Computed values

gaseous NC4H8, name: the neutral radical of the pyrrolidino ligand
functional: G0W0@ωB97X-D3(BJ)//ωB97X-D3(BJ)
remark: not checked against measurements
binding energy of occupied level 7 counted down from the HOMO, degenerate levels counted once: 13.6 eV
binding energy of occupied level 8 counted down from the HOMO, degenerate levels counted once: 13.9 eV
binding energy of occupied level 9 counted down from the HOMO, degenerate levels counted once: 14.5 eV
binding energy of occupied level 10 counted down from the HOMO, degenerate levels counted once: 14.8 eV
binding energy of occupied level 11 counted down from the HOMO, degenerate levels counted once: 16.2 eV
binding energy of occupied level 12 counted down from the HOMO, degenerate levels counted once: 16.8 eV

gaseous InMe(dmae), name: (2-dimethylaminoethoxo)(methyl)indium
functional: G0W0@ωB97X-D3(BJ)//ωB97X-D3(BJ)
remark: not checked against measurements
binding energy of occupied level 7 counted down from the HOMO, degenerate levels counted once: 11.1 eV
binding energy of occupied level 8 counted down from the HOMO, degenerate levels counted once: 11.5 eV
binding energy of occupied level 9 counted down from the HOMO, degenerate levels counted once: 12.9 eV
binding energy of occupied level 10 counted down from the HOMO, degenerate levels counted once: 13.2 eV
binding energy of occupied level 11 counted down from the HOMO, degenerate levels counted once: 13.4 eV
binding energy of occupied level 12 counted down from the HOMO, degenerate levels counted once: 13.5 eV

gaseous CoH(CO)4, name: tetracarbonylhydridocobalt
functional: G0W0@ωB97X-D3(BJ)//ωB97X-D3(BJ)
remark: not checked against measurements
binding energy of occupied level 7 counted down from the HOMO, degenerate levels counted once: 16.6 eV
binding energy of occupied level 8 counted down from the HOMO, degenerate levels counted once: 17.2 eV
binding energy of occupied level 9 counted down from the HOMO, degenerate levels counted once: 19.2 eV
binding energy of occupied level 10 counted down from the HOMO, degenerate levels counted once: 19.9 eV
binding energy of occupied level 11 counted down from the HOMO, degenerate levels counted once: 35.2 eV

gaseous Y(NH2)(OEt)2, name: amidodiethoxoyttrium
functional: G0W0@ωB97X-D3(BJ)//ωB97X-D3(BJ)
remark: not checked against measurements
binding energy of occupied level 7 counted down from the HOMO, degenerate levels counted once: 13.8 eV
binding energy of occupied level 8 counted down from the HOMO, degenerate levels counted once: 15.0 eV
binding energy of occupied level 9 counted down from the HOMO, degenerate levels counted once: 15.2 eV
binding energy of occupied level 10 counted down from the HOMO, degenerate levels counted once: 15.7 eV
binding energy of occupied level 11 counted down from the HOMO, degenerate levels counted once: 19.7 eV
binding energy of occupied level 12 counted down from the HOMO, degenerate levels counted once: 23.4 eV

gaseous Ta(NMe2)5, name: pentakis(dimethylamido)tantalum (PDMAT)
functional: G0W0@ωB97X-D3(BJ)//ωB97X-D3(BJ)
remark: not checked against measurements
binding energy of occupied level 7 counted down from the HOMO, degenerate levels counted once: 12.1 eV
binding energy of occupied level 8 counted down from the HOMO, degenerate levels counted once: 12.4 eV
binding energy of occupied level 9 counted down from the HOMO, degenerate levels counted once: 12.9 eV
binding energy of occupied level 10 counted down from the HOMO, degenerate levels counted once: 13.2 eV
binding energy of occupied level 11 counted down from the HOMO, degenerate levels counted once: 13.6 eV
binding energy of occupied level 12 counted down from the HOMO, degenerate levels counted once: 14.3 eV

gaseous Fe(CO)4(OH2), name: aquatetracarbonyliron
functional: G0W0@ωB97X-D3(BJ)//ωB97X-D3(BJ)
remark: not checked against measurements
binding energy of occupied level 7 counted down from the HOMO, degenerate levels counted once: 16.0 eV
binding energy of occupied level 8 counted down from the HOMO, degenerate levels counted once: 16.3 eV
binding energy of occupied level 9 counted down from the HOMO, degenerate levels counted once: 17.0 eV
binding energy of occupied level 10 counted down from the HOMO, degenerate levels counted once: 18.5 eV
binding energy of occupied level 11 counted down from the HOMO, degenerate levels counted once: 19.3 eV
binding energy of occupied level 12 counted down from the HOMO, degenerate levels counted once: 20.6 eV

gaseous SiMe2F(NHSiMe3), name: fluorodimethyl(trimethylsilylamino)silane
functional: G0W0@ωB97X-D3(BJ)//ωB97X-D3(BJ)
binding energy of occupied level 7 counted down from the HOMO, degenerate levels counted once: 13.6 eV
binding energy of occupied level 8 counted down from the HOMO, degenerate levels counted once: 13.9 eV
binding energy of occupied level 9 counted down from the HOMO, degenerate levels counted once: 13.9 eV
binding energy of occupied level 10 counted down from the HOMO, degenerate levels counted once: 14.2 eV
binding energy of occupied level 11 counted down from the HOMO, degenerate levels counted once: 14.4 eV
binding energy of occupied level 12 counted down from the HOMO, degenerate levels counted once: 14.6 eV

gaseous ZrPh(OMe)3, name: trimethoxo(phenyl)zirconium
functional: G0W0@ωB97X-D3(BJ)//ωB97X-D3(BJ)
remark: not checked against measurements
binding energy of occupied level 7 counted down from the HOMO, degenerate levels counted once: 12.0 eV
binding energy of occupied level 8 counted down from the HOMO, degenerate levels counted once: 13.0 eV
binding energy of occupied level 9 counted down from the HOMO, degenerate levels counted once: 13.9 eV
binding energy of occupied level 10 counted down from the HOMO, degenerate levels counted once: 14.3 eV
binding energy of occupied level 11 counted down from the HOMO, degenerate levels counted once: 14.9 eV
binding energy of occupied level 12 counted down from the HOMO, degenerate levels counted once: 15.1 eV